Calculated properties

the reaction AlH3F* → AlH2F* + H* on Al-terminated RuAl(100) by harmonic transition-state theory on RPBE//rev-vdW-DF2 => log10 of the forward rate constant in s⁻¹ at 200 °C 4.5, log10 of the forward rate constant in s⁻¹ at 300 °C 6.1, log10 of the forward rate constant in s⁻¹ at 400 °C 7.3, log₁₀(k_−1/s⁻¹), reverse step, per site with θ = 1 for each reacting adsorbate, T = 300 °C 9.8
2×1-reconstructed Ge(001), otherwise H-terminated, reaction SiH2CH3* → SiH* + CH4(g) (elimination from an adsorbed fragment; the group's CH3 leaves with one of its own H atoms) at the two atoms of one dimer (Ge-SiH2CH3 and Ge-H), 2.56 nm² surface cell by ωB97M-V//r²SCAN+rVV10 (remark: not checked against measurements) => reaction energy with products at infinite separation 1.84 eV, pre-desorption reaction energy (to adsorbed products) 1.64 eV, desorption energy of the volatile product 0.20 eV
AlN (wurtzite), Mg content 16.7% and Zr content 16.7% of cation sites, (0001) thin film under 0% biaxial strain, one quasirandom Al32Mg8Zr8N48 supercell by DFT-LDA (remark: not checked against measurements) => cell length a 3.226 Å, c lattice parameter 4.985 Å
Ru_n cluster (n = 2) adsorbed on a 1T-phase PtSe2 monolayer, adsorption only, no surface reaction by HSE06+D3(BJ)//r²SCAN+rVV10 (remark: the same calculation in r2SCAN+rVV10 missed its lab check; rests on an intact structure that is metastable against reacting with the surface; its magnetic state differs between methods) => energy of the heaped or upright form less the flat-lying form 0.80 eV
amorphous Al2O3 with 7.2×10¹⁴ OH/cm², thiophene adsorbed, 1.11 nm² periodic slab, gas held at 10 Pa by transition-state theory on optB88-vdW//r²SCAN+rVV10 (remark: not checked against measurements; includes a surface proton's move; one patch of a glass that a learned potential made; the slab has a lower form) => log10 θ_mol,eq (fractional, non-reactive) at 250 °C -5.0
pristine m-HfO2(-111), ordered monolayer of the amine C4H11N (R-NH2 → RNH2*, R = butyl) by rev-vdW-DF2 (remark: this kind of calculation missed its lab check) => grafting density that minimizes the energy per molecule (candidates 2.29 and 4.58) 2.29 molecules/nm²
amorphous SiO2 with 4.1×10¹⁴ OH/cm², reaction [C2F3O2]* + MoO2Cl2 → Cl* + [C2F3O2]MoO2Cl at a full inhibitor layer of CF3COOH (bound by CF3COOH + OH* → C2O2F3* + H2O; 3.4 per nm²), less one molecule per cell,, 1.45 nm² periodic slab, gas held at 10 Pa by transition-state theory on r²SCAN+rVV10 (remark: not checked against measurements; an unconfirmed saddle; one patch of a glass that a learned potential made; the slab has a lower form; with estimated vibrations) => base-10 logarithm of the per-site net rate in s⁻¹ at 250 °C, assuming no competing reactions -9.1, base-10 logarithm of the per-site net rate in s⁻¹ at 400 °C, assuming no competing reactions -7.3, base-10 logarithm of the per-site net rate in s⁻¹ at 550 °C, assuming no competing reactions -6.1
initially bare Al(111), after adsorbing 1.2 I per nm², reaction I(g) → I(surface), 0.83 nm² cell by RPBE//r²SCAN+rVV10 (remark: r2SCAN+rVV10 missed its lab check) => integral reaction energy at this coverage, averaged from zero coverage -2.03 eV
dissociative electron ionisation of an isolated SiHClBr molecule giving neutral SiHCl, Br⁺ and 2 outgoing electrons by PBE0-D3(BJ)//ωB97X-D3(BJ) (remark: not checked against measurements) => thermochemical threshold E_th(0 K) 14.61 eV
Pca2₁ ZrO2 with an uncompensated oxygen-vacancy concentration of 6.25% of the O sublattice, homogeneous switching, Pca2_1 → Pbcm → Pca2_1 with O crossing the cation planes, stress-free Zr32O60 cell by GGA-PBEsol (remark: the same calculation in r2SCAN+rVV10 missed its lab check; real films switch at far lower fields) => intrinsic coercive field from the maximum slope of the switching path, forward 10.6 MV/cm, backward-switching intrinsic E_c, from the steepest gradient of the energy–polarization path 10.3 MV/cm
heavily Te-doped 4H-SiC (P6_3mc) with 2.08% substitution on the Si sublattice (1.0×10²¹ cm⁻³), ordered neutral h-site dopants, 4 C neighbors, undoped-host lattice (r2SCAN), site sym. 3m, w/o SOC by HSE06 on r²SCAN geometries (remark: not checked against measurements; another form is close in energy, and other methods may prefer it; one dopant per cell can't show mixed charge states) => number of free carriers per dopant atom in the host bands 0.00
gas-phase reaction InMe2(NHtBu) → InMe2(NH2) + Me2C=CH2 by PBE0-D3(BJ) => imaginary frequency of the transition state (absolute value) 1303 cm-1, d(C-H) of the breaking bond in the transition state 1.643 Å, d(N-C) of the breaking bond in the transition state 1.545 Å, N-H distance of the forming bond at the TS 1.167 Å
amorphous form of InGaZnO4, O atom (bonded to 3 In at 2.05 to 2.09 Å), undefected host, quenched structure no. 2 by HSE06 on r²SCAN geometries (remark: such values missed their lab check; a learned potential made the glass) => ¹⁷O quadrupole coupling C_Q (eQV_zz/h) 5.24 MHz
Mg2Au in Pnma, r2SCAN structure, axes b < a < c by r²SCAN with spin–orbit coupling => G/A (ballistic) across (111) 0.670 ×10¹⁵ S/m²
the reaction BHBr2* → BHBr* + Br* on Mo(110) by r²SCAN+rVV10//rev-vdW-DF2 (remark: the same calculation in rev-vdW-DF2 missed its lab check; the saddle is mainly another motion than the bond's breaking) => E_a from the adsorbed reactant 0.01 eV, E_TS − E(gas-phase reactant) -3.03 eV
single H atom bound to the Co/Si-terminated CoSi(100) slab already bearing 7.7 O adatoms per nm², surface cell area 1.17 nm² by rev-vdW-DF2 (remark: the surface itself rearranges; the layer rearranges into a lower form than its reference; an adsorbed state may be short-lived; the layer has a lower arrangement that the search missed) => net Bader charge of the adsorbate -0.34 e, adsorption-induced work function shift Δφ 0.02 eV, largest harmonic frequency of the adsorbed species 1653 cm-1